Compound & Space group & System & Method & Result \\
\hline
δ-TiH2 & Fm-3m & -2.25% biaxial strain in the (110) plane, other dimensions held & PBE & average nearest-neighbor distance ⟨d$_{NN}$⟩ 1.880 angstrom; shortest Ti–neighbor distance in the first coordination shell 1.880 angstrom; maximum distance from Ti to its first-shell neighbors 1.893 angstrom \\
MnFe$_5$Sn$_2$Ge$_2$ & Cm & - & PBE & calculated energy gap 0.00 eV \\